Calculated properties

unsupported 6-cation-layer HfO2 (101) slab cleaved from the tetragonal P42/nmc phase, indexed on a 3.6 × 3.6 × 5.2 Å cell, with 2 H2O taken up on each face, doped with 2 Y for Hf and 1 O vacancy per 45 Å² cell, dopants in the second cation layer at the face with the lower vacuum level before doping by r²SCAN+rVV10 (remark: not checked against measurements) => mean effective coordination number of Y 7.55, mean bond length of Y 2.333 Å, mean Bader charge of Y 2.26 e, shortest distance from Y to Y 3.54 Å, shortest distance from Y to O vacancy 3.61 Å, mean change in the bond vectors far from the dopants 0.03 Å
SiO2 (amorphous, surface OH: 4.1 nm⁻²), band of the symmetric C-H stretch of CH3 bonded to C (mixed with the antisymmetric C-H stretch of CH2 bonded to C and N; the higher in wavenumber of 2 such; one mode per cell) at the reacting site before the step (O)2Hf(NEtMe)2* + H2O → (O)2Hf(NEtMe)(OH)* + HNEtMe (earlier: Hf(NEtMe)4 binds at O-H and loses NEtMe as HNEtMe, then the grafted group loses NEtMe as HNEtMe to another O-H), cell area 1.5 nm² by r²SCAN+rVV10 (remark: such values missed their lab check in r2SCAN+rVV10; one small patch, and a learned potential made the glass) => harmonic wavenumber 3023 cm-1, anharmonic wavenumber (Morse estimate) 2893 cm-1, harmonic wavenumber with D in place of H 2171 cm-1